- LaMgIn (P-62m, no. 189): r²SCAN mass density 5.36 g/cm^3, E_hull (compound itself excluded from the hull) -48 meV/atom, energy of cohesion 3.22 eV atom⁻¹, D(E_F) 0.14 per eV per atom
- YGa2Al (P-3m1, no. 164): r²SCAN mass density 5.53 g/cm^3, E_hull (compound itself excluded from the hull) 78 meV/atom, energy of cohesion 3.85 eV atom⁻¹, D(E_F) 0.42 per eV per atom
- Cu3As (P63/mmc): r2SCAN+rVV10 mass density 8.71 g/cm^3, E_hull (compound itself excluded from the hull) 45 meV/atom, energy of cohesion 3.82 eV atom⁻¹, D(E_F) 0.24 per eV per atom; vs lab value: Cu3As (hexagonal): density 8 g/cm³
- wurtzite AlSb (P63mc): r2SCAN+rVV10 mass density 4.23 g/cm^3, E_hull (compound itself excluded from the hull) 8 meV/atom, energy of cohesion 3.49 eV atom⁻¹; vs lab value: AlSb (F-43m): density 4.26 g/cm³ (300 K), cohesive energy 3.6 eV per atom (enthalpy of atomisation)
- Ni2IrGa3 (P-3m1, no. 164): r²SCAN mass density 11.30 g/cm^3, E_hull (compound itself excluded from the hull) 85 meV/atom, energy of cohesion 4.49 eV atom⁻¹, D(E_F) 0.63 per eV per atom
- ordered Hf0.5Zr0.5CoAl4Sb2 (I4/mmm, no. 139): r²SCAN mass density 5.61 g/cm^3, E_hull (compound itself excluded from the hull) 354 meV/atom, energy of cohesion 3.87 eV atom⁻¹, D(E_F) 0.17 per eV per atom
- K2HgO2 (I4/mmm): r²SCAN mass density 4.87 g/cm^3, E_hull (compound itself excluded from the hull) -224 meV/atom, energy of cohesion 2.77 eV atom⁻¹
- Ba3Fe2O7 (I4/mmm): r2SCAN+U mass density 6.31 g/cm^3, E_hull (compound itself excluded from the hull) 19 meV/atom, D(E_F) 0.18 per eV per atom
- Sc2Th5S8 (Immm, no. 71): r²SCAN mass density 7.10 g/cm^3, E_hull (compound itself excluded from the hull) 60 meV/atom, energy of cohesion 6.16 eV atom⁻¹, D(E_F) 0.57 per eV per atom
- CdP8N14 (Cmce, no. 64): r2SCAN+rVV10 mass density 3.69 g/cm^3, E_hull (compound itself excluded from the hull) -47 meV/atom, energy of cohesion 4.74 eV atom⁻¹
- MnCoPt2 (P2/m, no. 10): r²SCAN mass density 14.85 g/cm^3, E_hull (compound itself excluded from the hull) 41 meV/atom, energy of cohesion 5.26 eV atom⁻¹, D(E_F) 0.41 per eV per atom
- MgAl28O42 (P3): r²SCAN mass density 3.86 g/cm^3, E_hull (compound itself excluded from the hull) 38 meV/atom, energy of cohesion 6.35 eV atom⁻¹
- Y2WO6 (P42/mnm): r²SCAN mass density 6.24 g/cm^3, E_hull (compound itself excluded from the hull) 95 meV/atom, energy of cohesion 6.92 eV atom⁻¹; vs lab value: Y2WO6 (P21/m): density 6630 kg/m³, or 6.63 g/cm³
- PbSn9O20 (P2/c): r2SCAN+rVV10 mass density 7.40 g/cm^3, E_hull (compound itself excluded from the hull) 14 meV/atom, energy of cohesion 4.89 eV atom⁻¹
- anti-NiAs-type rhodium monoboride: r2SCAN+rVV10 mass density 9.41 g/cm^3, E_hull (compound itself excluded from the hull) -67 meV/atom, energy of cohesion 6.50 eV atom⁻¹, D(E_F) 0.13 per eV per atom
- CuGaAl2Si2O10 (Pca21, no. 29): r²SCAN mass density 3.87 g/cm^3, E_hull (compound itself excluded from the hull) 59 meV/atom, energy of cohesion 5.76 eV atom⁻¹
- TiMo3C4 (P-3m1, no. 164): r²SCAN mass density 7.82 g/cm^3, energy of cohesion 6.77 eV atom⁻¹, D(E_F) 0.407 per eV per atom
- K12BaY13SbS25 (P1, no. 1): r²SCAN mass density 3.26 g/cm^3, E_hull (compound itself excluded from the hull) 17 meV/atom, energy of cohesion 4.88 eV atom⁻¹
- CsNa2Ba2H5I2 (I4/mmm, no. 139): r²SCAN mass density 4.00 g/cm^3, E_hull (compound itself excluded from the hull) 55 meV/atom, energy of cohesion 2.62 eV atom⁻¹
- silver nickelate (Cm, no. 8): r²SCAN mass density 6.78 g/cm^3, E_hull (compound itself excluded from the hull) 90 meV/atom, energy of cohesion 4.02 eV atom⁻¹, D(E_F) 0.31 per eV per atom
- nickel beryllide (Cmcm, no. 63): r²SCAN mass density 6.35 g/cm^3, E_hull (compound itself excluded from the hull) 121 meV/atom, energy of cohesion 4.57 eV atom⁻¹, D(E_F) 0.38 per eV per atom; vs lab value: NiBe (Pm-3m): density 6.252 g/cm³ (X-ray density)
- Ca3PdAu2Sn3 (P-62m): r2SCAN+rVV10 mass density 7.91 g/cm^3, E_hull (compound itself excluded from the hull) 18 meV/atom, energy of cohesion 4.04 eV atom⁻¹, D(E_F) 0.61 per eV per atom
- Cs2AuSi (I-42m, no. 121): r²SCAN mass density 4.28 g/cm^3, E_hull (compound itself excluded from the hull) 59 meV/atom, energy of cohesion 2.57 eV atom⁻¹
- MgHfZrCN2 (P3m1, no. 156): r²SCAN mass density 7.79 g/cm^3, E_hull (compound itself excluded from the hull) 59 meV/atom, energy of cohesion 6.56 eV atom⁻¹, D(E_F) 0.05 per eV per atom